Calculated properties

formula & case & theory & remark & result \\
\hline
(V_O + Cl) near the interface of Al$_{0.25}$Ga$_{0.75}$N(0001) with overlying Al$_2$O$_3$ & Al$_{0.25}$Ga$_{0.75}$N(0001)/a-Al$_2$O$_3$, Ga face, interface 1, distance 0.8 Å into a-Al$_2$O$_3$ & HISS & one site in one model; a nearby site is lower; a lower state of another sort isn't counted; a lower structure may be missing; not checked against measurements & binding energy relative to an isolated Cl atom (positive if bound) with the Fermi level at the valence band maximum of Al$_{0.25}$Ga$_{0.75}$N 0.10 eV; energy cost of removing the bound Cl as a free atom with E$_F$ at mid-gap of Al$_{0.25}$Ga$_{0.75}$N 2.40 eV \\
gas-phase ligand exchange Ni(dmap)2 + SiH(CH3)3 → NiH(dmap) + Si(CH3)3(OCH(CH2N(CH3)2)(CH3)) & dmap: 1-dimethylamino-2-propoxide & ωB97M-V//ωB97X-D3(BJ) & not checked against measurements & ΔH$_r$(T = 298 K) 62.8 kJ/mol; ΔG of reaction at 100 °C and 1 bar 38.8 kJ/mol; ΔG of reaction at 200 °C and 1 bar 32.6 kJ/mol; ΔG of reaction at 300 °C and 1 bar 26.4 kJ/mol; ΔG of reaction at 400 °C and 1 bar 20.2 kJ/mol \\
C_Si at the coincidence-site-lattice interface between Si-terminated NiSi$_2$(111) and O-terminated α-quartz SiO$_2$(0001) & 1 solute per 0.88 nm², 7:4 surface unit cell match, twist angle 19.1°, SiO$_2$ strain 2.4% and 2.4% & RPBE & the same calculation in r2SCAN missed its lab check; an idealized interface, with no sites tried inside the SiO2; the partner has distorted; may depend strongly on the coverage; the conductor would break within itself first; the bare oxygen-rich face may have a lower form & Δ(2γ_int) per solute atom in the Rice-Wang model, solute on the NiSi$_2$ fracture surface (negative = embrittling) -0.46 eV \\
monoclinic Ga$_2$O$_3$ & Zn$_{Ga}$-V$_{O}$, +1 charge state, on the oxygen site coordinated by 3 Ga at 1.84 to 1.94 Å and the gallium site coordinated by 4 O at 1.84 to 1.87 Å & r²SCAN & such values missed their lab check & initial-state shift in O 1s core-electron binding energy (ΔCEBE) from its perfect-crystal value, for a single atom 2.1 Å from the defect center -0.05 eV; initial-state shift in O 1s core-electron binding energy (ΔCEBE) from its perfect-crystal value, for a single atom 2.2 Å from the defect center -0.05 eV; initial-state shift in O 1s core-electron binding energy (ΔCEBE) from its perfect-crystal value, for a single atom 2.4 Å from the defect center 0.03 eV; O 1s binding-energy shift from the defect-free crystal in the initial-state approximation (average of 2 atoms 3.1 Å from the defect center) 0.65 eV; initial-state shift in O 1s core-electron binding energy (ΔCEBE) from its perfect-crystal value, for a single atom 3.3 Å from the defect center 0.42 eV; initial-state shift in O 1s core-electron binding energy (ΔCEBE) from its perfect-crystal value, for a single atom 3.6 Å from the defect center 0.92 eV \\